Simulation summary

## hexagonal NdNi4Ga6 (10-10) surface in P-6m2, no spin
r2SCAN meta-GGA results
surface energy γ: 1.39 J/m^2

## orthorhombic InAlN2 in Pmc21
evGW0 from r2SCAN results
evGW0 direct band gap: 2.94 eV
experimental value: Al0.5In0.5N (alloy, wurtzite, P63mc): optical gap 2.56 eV (film, sputtered on sapphire, degenerate n-type 10^20-10^21 cm-3, Burstein-Moss shifted)

## orthorhombic Ta5Au (151) surface in Cmmm
r2SCAN meta-GGA results
surface energy γ: 2.58 J/m^2

## rhombohedral MgHfO3 in R-3, ion: O, by: vacancy, directions: 3
r2SCAN (on a learned potential's structures, which DFT didn't relax again where its forces were small, with any size correction from that potential's own relaxations) results
migration barrier Em for 3D O diffusion by the vacancy mechanism: 0.94 eV

## monoclinic Cs4ZrTe4 in C2/c
r2SCAN meta-GGA results
bulk modulus B0: 12 GPa

## rhombohedral Hf2ZrC2 (01-15) surface in R-3m
r2SCAN meta-GGA results
surface energy γ: 1.97 J/m^2

## tetragonal MnIr3 in I4/mmm
r2SCAN meta-GGA results
volume per atom: 13.9 Å³ per atom

## monoclinic Sr3Ni2In3 in C2/m
r2SCAN meta-GGA results
bulk modulus B0: 39 GPa

## Ti3GaC2 in P63/mmc, dilute Cr solute
DFT (PBEsol) results
solution energy of Cr on the Ti site: -0.34 eV
E_sol(Cr_Ti) at the solubility limit: -0.07 eV
relaxation volume of Cr on the Ti site: -5.4 Å3

## Ag2GeTe2Se in Imm2, (010) surface
r2SCAN meta-GGA results
ΔE_O* (r2SCAN): 1.579 eV
energy of adsorption of OOH (r²SCAN meta-GGA): 4.01 eV
r²SCAN adsorption energy difference ΔE_O − ΔE_OOH: -2.43 eV

## monoclinic Zr2ON2 in C2/m
r2SCAN meta-GGA results
density ρ: 6.18 g/cm3
decomposition energy (negative if stable): 58 meV per atom
cohesive energy per atom: 7.11 eV per atom

## osarsite (OsAsS) in P21/c
r2SCAN+rVV10 results
shear modulus of elasticity: 131 GPa
E-modulus: 319 GPa